First-principles data

Calculations on Sn5Sb4As in I4/mmm with r²SCAN+rVV10 yield a Sb 5p-band center vs. EF (occupied states) of -3.00 eV, a 4s-projected electron count per As site in the occupied bands of 1.7, an As 4s-band center vs. EF (occupied states) of -10.50 eV, a 4p-projected electron count per As site in the occupied bands of 3.6 and an As 4p-band center vs. EF (occupied states) of -2.73 eV.

With r2SCAN, we obtain for Ti₂TlC MAX phase a C 2p-band center vs. EF (occupied states) of -3.53 eV.

With r²SCAN+rVV10, we obtain for orthorhombic La4 P2 Sb1 in Cmcm a Sb 5p-band center vs. EF (occupied states) of -2.38 eV, a 3p-projected electron count per P site in the occupied bands of 3.7 and a P 3p-band center vs. EF (occupied states) of -2.61 eV.

With r2SCAN, we obtain for tetragonal Al1 Cu2 Pd1 Se4 in I4̄2m a Se 4p-band center vs. EF (occupied states) of -3.53 eV.

Calculations on hexagonal C1 Ge3 Pr5 in P6₃/mcm with r2SCAN yield a C 2p-band center vs. EF (occupied states) of -1.33 eV.

With r²SCAN+rVV10, we obtain for monoclinic In1 Ni1 Te3 Zr1 in P2₁/m a Zr 4d-band center vs. EF (occupied states) of -2.60 eV, a 5s-projected electron count per Te site in the occupied bands of 1.7, a Te 5s-band center vs. EF (occupied states) of -11.56 eV, a 5p-projected electron count per Te site in the occupied bands of 4.4 and a Te 5p-band center vs. EF (occupied states) of -3.20 eV.

With r²SCAN+rVV10, we obtain for AgPbBr4 in P21/c a Br 4p-band center vs. EF (occupied states) of -2.04 eV.

Calculations on hexagonal La3 Sb5 Sc1 in P6₃/mcm with r²SCAN+rVV10 yield a Sb 5s-band center vs. EF (occupied states) of -8.91 eV, a 5p-projected electron count per Sb site in the occupied bands of 3.5 and a Sb 5p-band center vs. EF (occupied states) of -2.14 eV.

Calculations on orthorhombic Li1 Ni1 S5 U2 in Cmc2₁ with r2SCAN yield a S 3p-band center vs. EF (occupied states) of -3.52 eV.

With r2SCAN, we obtain for tetragonal Co1 La1 Ni1 P2 in I4̄m2 a Ni 3d-band center vs. EF (occupied states) of -2.72 eV, a 3p-projected electron count per P site in the occupied bands of 3.7 and a P 3p-band center vs. EF (occupied states) of -4.30 eV.

With r2SCAN, we obtain for rhombohedral As1 Ge3 S4 Y8 in R3̄m an As 4s-band center vs. EF (occupied states) of -11.06 eV, a 4p-projected electron count per As site in the occupied bands of 4.0, an As 4p-band center vs. EF (occupied states) of -2.91 eV, a 3p-projected electron count per S site in the occupied bands of 4.7 and a S 3p-band center vs. EF (occupied states) of -4.75 eV.

With r2SCAN, we obtain for tetragonal Ag1 Sb1 Se2 in I4₁/amd a Se 4p-band center vs. EF (occupied states) of -3.35 eV.

Calculations on tetragonal Ag2 Mg1 S4 Sb1 in I4̄ with r²SCAN+rVV10 yield a S 3p-band center vs. EF (occupied states) of -3.64 eV.

With r2SCAN, we obtain for Ce2PS in I41/amd a S 3p-band center vs. EF (occupied states) of -4.47 eV.

With r2SCAN, we obtain for monoclinic Ni3 S4 Sn1 in C2 a S 3p-band center vs. EF (occupied states) of -4.82 eV.

With r2SCAN, we obtain for skutterudite LaFe₄As₁₂ an As 4s-band center vs. EF (occupied states) of -10.76 eV, a 4p-projected electron count per As site in the occupied bands of 3.3 and an As 4p-band center vs. EF (occupied states) of -3.32 eV.